Computed values

compound, symmetry, case, functional, remark, result
Ag₃TaSSe₃, "R3m, no. 160", -, DFT (LDA), -, volume 26.6 Å³ per atom
In₂Se, "P3̄m1, no. 164", at the lattice parameters of In₂Te, BEEF-vdW, -, calculated band gap 0.00 eV
CoGeN₂, "P6₃/mmc, no. 194", -, PBEsol+SOC, -, calculated band gap 0.00 eV
SnSi2, Imma, -0.75% biaxial strain in the (001) plane, MS-B86bl, -, density of states within about 0.2 eV of the Fermi level 0.105 states/eV per atom
GaAl3AsSb3, P3m1, +1.2% uniaxial strain along [0001], PET-OMAD-S (machine-learned potential), -, lowest optical phonon at the zone centre (negative if imaginary) 42.28 cm⁻¹
CdZn₃Se₂Te₂, "R3m, no. 160", -, PET-OMat-S (machine-learned potential), -, shear modulus (Hill average) 19.26 GPa; Young's modulus (Hill average) 50.35 GPa; elastic constant C11 71.27 GPa; elastic constant C12 28.30 GPa; elastic constant C13 26.75 GPa; elastic constant C33 86.65 GPa
Zr2SnSe6, P-3m1, -, DFT-PBEsol, doubtful: it includes the strain energy of another functional's geometry, energy of formation -1.02 eV per atom
La₂InCd, "P4/mmm, no. 123", -, SCAN, -, density of states within about 0.2 eV of the Fermi level 1.011 states/eV per atom; mean Fermi velocity 2.588 10⁵ m/s